compound	symmetry	case	method	remark	DOS within ~0.4 eV of E_F [states/eV per atom]
Au	-	substitutional Al atom, 1 in 27	r²SCAN+D4	doubtful	0.234
CSi3	P3m1	neutral Si vacancy (next to 3 C), 36-atom cell	AM05	-	0.145
ordered Sn0.25Ge0.75	P3m1, No. 156	-	r²SCAN+rVV10	-	0.076
ordered W0.5Mo0.5Ge0.5Si1.5	Amm2, No. 38	neutral Ge monovacancy, 36-atom cell	DFT (PBE)	-	0.305
L10 AuCu	-	Ag-for-Cu substitution, 1 in 16	PW91	-	0.276
InVP2Br2	P-6m2, No. 187	Si-for-P substitution, 25% Si	r2SCAN meta-GGA	-	0.534
L10 PtPd	-	under -0.75% of biaxial strain in the (001) plane	DFT (PBEsol)	doubtful	1.591
ordered Sn0.25Ge0.625Si0.125	R3m, No. 160	-	r2SCAN meta-GGA	-	0.050